1. Ir(111) surface with a 1/4 ML (2×2) oxygen overlayer in fcc hollow sites, I atom (in HISi; bonded to Si, and to Ir of the surface) of reacted SiH2I2 (split into HISi (on Ir and O), OH (with O from the slab, with no bond to the surface) and I (on Ir)), at a coverage of 0.98/nm²: r²SCAN on r²SCAN+rVV10 geometries (remark: other products may be lower) Bader effective charge of iodine in the ground state -0.25 e, q_Bader(I) with the core hole (hole charge included) 0.09 e, core-hole-induced increase in the adsorbate's Bader electron count (overestimates CT) 0.81